## Mg2TiGeO6 (R3)
SevenNet-l3i5+D3(BJ) (machine-learned potential) results
V/N: 10.1 Å³ per atom